First-principles data

At the r²SCAN+rVV10 level, Zr₅SiBi₃ (P6₃/mcm) shows a formation energy per atom of -0.65 eV per atom.
According to r2SCAN meta-GGA, Rb₃Cl₂F₅ (P-3m1) has a formation energy per atom of -2.00 eV per atom.
Experiment gives AgO (P21/c) a density of 7.44 g/cm³ (298 K). According to DFT (PBEsol), AgO (P42/mmc) has a D_calc of 7.20 g/cm3 and a total DOS at the Fermi energy of 0.43 per eV per atom.
According to r2SCAN meta-GGA, Cs₄CdC₁₆ (P-3m1) has a lowest principal plasma energy of 0.31 eV, a planar-surface αs of 58 %, a plasmonic quality factor −ε1/ε2 at 633 nm of 0.77, a reflectance R at λ = 633 nm of 37 %, a visible light transmittance of a film 10 nm thick of 90 % and a polarised reflectance contrast ΔR at 633 nm of 20 points.